Sr2Ag5Ga5 (Pmmm) by r²SCAN with the coupling to phonons => linear specific heat coefficient γel (r2SCAN, incl. any SOC correction) 16.48 mJ/(mol K²)
Y4SbSe3 (R-3m) by DFT-r2SCAN => density ρ 5.85 g/cm^3, signed distance to the hull of all other phases (positive above) 14 meV/atom, crystal binding energy relative to isolated atoms 5.18 eV/atom, electronic density of states at the Fermi level N(EF) 0.45 per eV per atom
sulvanite-type copper tantalum sulfide, temperature: 300, mass of: Ta, mass: 50.9 by Boltzmann equation in r²SCAN, with Ta's mass set to 50.9 => κl,avg (300 K, BTE, r2SCAN, mass of one element modified) 3.91 W/(m K), maximum directional κL at 300 K from the r2SCAN phonon Boltzmann transport equation with one element's mass modified 3.91 W/(m K), minimum over directions of the lattice thermal conductivity κl at 300 K from r2SCAN Boltzmann transport with mass substitution on one element 3.91 W/(m K), lattice thermal conductivity anisotropy κ_max/κ_min at 300 K with one element's mass changed (BTE, r2SCAN) 1.00, κ_lat (avg., isotopically pure, 300 K, r2SCAN-BTE, mass of one element modified) 3.94 W/(m K), average phonon linewidth-to-frequency ratio at 300 K from the r2SCAN Boltzmann transport equation with the mass of one element modified 2.46 %
TlHfSe2 (R-3m) by r²SCAN+rVV10 => E_form -1.1 eV/atom
HZO (P2₁) by DFT-r2SCAN => lattice thermal conductivity along the a axis at 300 K from the Boltzmann transport equation with r2SCAN 8.54 W/(m K), BTE-calculated b-direction phonon thermal conductivity κph at 300 K in r2SCAN 10.10 W/(m K), lattice thermal conductivity along [001] at 300 K obtained by solving the BTE with r2SCAN force constants 7.81 W/(m K), κ-weighted median phonon MFP (r2SCAN, BTE, 300 K) 47.1 nm, isotopically pure average lattice thermal conductivity at 300 K (r2SCAN, BTE) 8.86 W/(m K), four-phonon scattering fraction for heat-carrying modes at 300 K from the Boltzmann transport equation with r2SCAN 3.0 %
WC-type VN (P-6m2), (11-20) surface by DFT-r2SCAN => surface formation energy 3.6 J/m^2
LaZnAl (C2/m) by DFT-PBEsol => resistivity of a square wire of width 8 nm at 300 K 66.9 μΩ-cm
La5Sn4 (Cmce) by DFT-r2SCAN => bulk modulus B0 52 GPa